Compound; Case; Functional; Remark; Zr 3d core-level shift relative to the free ZrF4 molecule (solid BE from EF, molecular BE from E_vac) [eV]
slab of orthorhombic Hf0.5Zr0.5O2 between the (001) faces of two tungsten electrodes, with a further 6.0 O atoms per square nanometre; "Zr atom (bonded to 6 O at 2.07 to 2.19 Å and 1 F at 2.10 Å; bonded to the added F; 2.9 Å into the orthorhombic Hf0.5Zr0.5O2 from the electrode's outer plane that the polarization points towards) at interstitial F (2.5 Å into the orthorhombic Hf0.5Zr0.5O2 from the electrode's outer plane that the polarization points towards) in a stack"; PBEsol ΔSCF on r2SCAN geometries; "atoms' shifts narrowly missed their lab check; one small model of the interface; the stack has a lower, rebuilt form; includes a wider rearrangement of the stack; a final state screened by an electron from the metal, up to 1 eV under the poorly screened one; the oxide's binding energies are probably too high"; -9.31